Simulation summary

LiPtF6 in P-31c, no. 163 was studied in r2SCAN meta-GGA, where its magnitude of the Pt spin magnetic moment with spin-orbit coupling equals 0.16 Bohr magnetons and its total spin mag. moment incl. SO coupling equals 0.38 μB per formula unit.

Mn5VO8 in C2/m, no. 12 was studied in r2SCAN+U, where its mean Bader charge on manganese atoms equals 1.59 e, its mean Bader charge on vanadium atoms equals 2.27 e and its mean Bader charge on oxygen atoms equals -1.28 e.

Within r2SCAN+rVV10 shifted to the HSE06 gap, Ba4As2ICl in P2/m is found to have a refractive index n along [010] at λ = 589 nm of 2.73, a RI (λ = 589 nm, ⊥ ab plane) of 2.72 and a n (E ∥ a, λ = 589 nm) of 2.74.

Ca2Pt6GeP in Pmmn was studied in r2SCAN meta-GGA, where its magnitude of e²qQ/h at the Ge site equals 31.8 MHz, its position of the highest-frequency peak in the germanium NQR spectrum equals 5.26 MHz, its main component Vzz of the EFG tensor at P equals -0.63 ×10²¹ V/m² and its electric field gradient asymmetry η at the phosphorus nucleus equals 0.87.

HfTi2Ni2Pd2As4 in Pm, no. 6 was studied in r2SCAN meta-GGA, where its mean Bader charge on hafnium atoms equals 1.72 e, its mean Bader charge on titanium atoms equals 1.45 e, its mean Bader charge on nickel atoms equals -0.11 e, its mean Bader charge on palladium atoms equals -0.59 e and its mean Bader charge on arsenic atoms equals -0.81 e.

Y2ScNi in Pnma, no. 62 was studied in r2SCAN meta-GGA, where its real relative permittivity (n² − k²) at 633 nm equals 0.05 and its imaginary relative permittivity (2nk) at 633 nm equals 17.

Within r2SCAN meta-GGA, Ti4BiSb in Cmmm, no. 65 is found to have a total spin mag. moment incl. SO coupling of 1.65 μB per formula unit.

Within r2SCAN+U+rVV10, Rb2LiVBr6 in C2/m, no. 12 is found to have an electron occupation of the 4p subshell per rubidium atom of 6.0, a VBM-referenced center of mass of the occupied Rb 4p partial DOS of -9.59 eV, an electron occupation of the 3d subshell per vanadium atom of 3.5, a VBM-referenced center of mass of the occupied V 3d partial DOS of -1.58 eV, an electron occupation of the 4p subshell per bromine atom of 5.6 and a VBM-referenced center of mass of the occupied Br 4p partial DOS of -1.71 eV.

La3AsNS in P21/m, no. 11 was studied in r2SCAN+rVV10, where its ρλ product along the least favorable axis equals 51.1 ×10⁻¹⁶ Ω m².

C12H19NO2 in Cc was studied in r2SCAN+rVV10, where its calculated band-gap energy equals 5.27 eV.

Within r2SCAN meta-GGA, Ca3Cu2Zn2Si4 in Immm, no. 71 is found to have an interband part of Im ε(ω) at a photon energy of 0.5 eV of 30, an interband part of Im ε(ω) at a photon energy of 0.75 eV of 27, an interband part of Im ε(ω) at a photon energy of 1 eV of 24, an interband part of Im ε(ω) at a photon energy of 1.25 eV of 20, an interband part of Im ε(ω) at a photon energy of 1.5 eV of 12 and an interband part of Im ε(ω) at a photon energy of 2 eV of 8.4.

Ba2CrNbS6 in C2/m, no. 12 was studied in r2SCAN meta-GGA, where its main component Vzz of the EFG tensor at Cr equals -0.48 ×10²¹ V/m², its electric field gradient asymmetry η at the chromium nucleus equals 0.85, its magnitude of e²qQ/h at the Cr site equals 1.73 MHz and its position of the highest-frequency peak in the chromium NQR spectrum equals 0.963 MHz.